DFT results

formula	symmetry	system	functional	⟨v_F⟩ [×10⁵ m/s]
LiSr2Ge3	Pnnm	r2SCAN structure, axes c < a < b	HSE06	6.38